First-principles data

* TiSi2 growth by thermal ALD from successive pulses of TiCl4, Si2Cl6 and H2 on a C54-TiSi2(111) substrate with Si termination, doses: 10 Pa for 2 s then 100 Pa for 10 s then 100 Pa for 10 s, with 5 s purges: a mean-field microkinetic model on RPBE//rev-vdW-DF2 (worse than guessing on published processes) (remark: this model missed its lab check; saturation is unsure, as dense layers rebuild the surface; no growth of TiSi2; that may be false, as this functional puts deposition too far uphill) net growth per cycle (GPC) of Si at 100 °C 0.00 atoms/nm², net growth per cycle (GPC) of Ti at 100 °C 0.00 atoms/nm², net growth per cycle (GPC) of Si at 200 °C 0.00 atoms/nm², net growth per cycle (GPC) of Ti at 200 °C 0.00 atoms/nm², net growth per cycle (GPC) of Si at 300 °C 0.00 atoms/nm², net growth per cycle (GPC) of Ti at 300 °C 0.00 atoms/nm²
* TaSi2 thermal ALD with alternating Ta(CH3O)5 and SiH4 pulses, Ta(CH3O)5 first, on Si-terminated TaSi2(10-12), doses: 10 Pa for 2 s then 100 Pa for 10 s, with 5 s purges: a mean-field microkinetic model on r2SCAN+rVV10//rev-vdW-DF2 (worse than guessing on published processes) (remark: this model missed its lab check; growth from the precursor alone may be false; the model has no sink for the precursor's carbon, so any that stays limits growth; saturation is unsure, as dense layers rebuild the surface; no growth of TaSi2, with solid SiC favoured; that may be false, as this functional puts deposition too far uphill; not yet steady) net growth per cycle (GPC) of Si at 100 °C 0.00 atoms/nm², net growth per cycle (GPC) of Ta at 100 °C 0.00 atoms/nm², net growth per cycle (GPC) of Si at 400 °C 0.026 atoms/nm², net growth per cycle (GPC) of Ta at 400 °C 0.013 atoms/nm²
* thermal ALD of WSi2 on Si-terminated tetragonal WSi2(112) from WCl6, then Si3H8, doses: 10 Pa for 2 s then 100 Pa for 10 s, with 5 s purges: a mean-field microkinetic model on r2SCAN+rVV10//rev-vdW-DF2 (worse than guessing on published processes) (remark: this model missed its lab check; some by-products' volatility is assumed; saturation is unsure, as dense layers rebuild the surface; no growth of WSi2; that may be false, as this functional puts deposition too far uphill; the amount may depend on the film's assumed reach) net growth per cycle (GPC) of Si at 300 °C 0.00 atoms/nm², net growth per cycle (GPC) of W at 300 °C 0.00 atoms/nm², net growth per cycle (GPC) of Si at 400 °C -0.0072 atoms/nm², net growth per cycle (GPC) of W at 400 °C 0.00 atoms/nm²